Crystal & Symmetry & System & Functional & Remark & Result \\
\hline
Ti3SiC2 & P63/mmc & Na migration by the vacancy mechanism, on Si's site, paired with a vacancy of Si & PBEsol on r²SCAN geometries & not checked against measurements; activation energies built on it missed their lab check & migration barrier (within the (001) plane) 0.93 eV; top of the highest hop in which the guest moves (above the lowest guest-vacancy pair) 0.69 eV \\
cubic Al$_{3}$InP$_{4}$ & No. 215 & Ca at the Al position (CaAl), an ordered alloy & r²SCAN & - & unpaired electrons (charge 0) 1; unpaired electrons (charge -1) 0.0 \\
single Ru adatom at a type-A step edge (square microfacet) of Os(0001) & - & - & transition-state theory on PBEsol with r²SCAN+rVV10's prefactor & the same calculation in r2SCAN+rVV10 missed its lab check on barriers & rate per path of hopping along the step's foot (25 °C) 2.8e-13 s⁻¹; rate per path of hopping along the step's foot (100 °C) 3.5e-08 s⁻¹; rate per path of hopping along the step's foot (250 °C) 0.024 s⁻¹; rate per path of hopping along the step's foot (400 °C) 40 s⁻¹ \\
amorphous InGaZnO$_{4}$ with 6.9 OH/nm² & - & reaction O-H* + O-WCl4* → (O)2WCl3* + HCl (later ligand exchange; following O-H* + WCl5 → O-WCl4* + HCl; the grafted W is bonded to one O and one OH of the surface), 1.16 nm² cell & r²SCAN+rVV10 & this method missed its lab check on barriers; may be largely strain; one patch of a glass that a learned potential made; other bonds change too; the initial surface has a lower form; the reference surface relaxed to a lower form; the saddle covers only part of the step; the starting fragment isn't quite the equation's & activation barrier 0.59 eV \\
silicon & - & Bi–Te defect pair (BiSi–TeSi), charge 0, spin 1/2, about C3v symmetry, nucleus: Te with 3 Si at 2.57 to 2.58 Å and 1 Bi at 3.21 Å, part of the defect, 2.57 Å from the atom with the most spin & PBEsol on HSE06 geometries & probably depends on the cell's size & net spin on the atom (in its Voronoi cell) 0.031 electrons \\
Si dangling bond back-bonded to two Si and one O near the Al$_{2}$O$_{3}$/Si(001) interface & - & 0.6 Å into the Si from interface 2, the lower (001) face of Si against Al2O3, total charge 0, reaction: Si• + HF → Si-F + H & r²SCAN+rVV10 & one path at one site in one model; the released atom ends up bonded, not free; an end point may not be fully relaxed; not checked against measurements & energy of the final state relative to the neutral dangling bond alone and HF in the gas -1.18 eV \\
the aqueous cleavage of the Ge-Ge bond of GeH(OH)2-GeH3 (a cluster model of germanium) by water (helped by NH3) & - & 3 further explicit waters, etchant at 1 mol/L, associative path & ωB97M-V/SMD//B3LYP-D4 & this method missed its lab check; in ωB97M-V/SMD it lies below a neighboring minimum, so is no barrier from that side & Gibbs energy of the first transition state relative to the separated reactants (Ge-O forms and H transfer, 25 °C) 55.8 kJ/mol \\
indium zinc oxide (amorphous, 1 In per 3 Zn) & - & O atom (bonded to 4 Zn; 3.29 Å from the defect) at an O vacancy holding one H (charge +1; as H on metal; the missing O was bonded to 4 Zn; nearest metals Zn at 1.9 Å, Zn at 2.0 Å, Zn at 2.0 Å, Zn at 3.0 Å and Zn at 3.5 Å) & r²SCAN & such values missed their lab check; a learned potential made the glass & quadrupole coupling C_Q of ¹⁷O 1.38 MHz; field-gradient asymmetry η 0.23 \\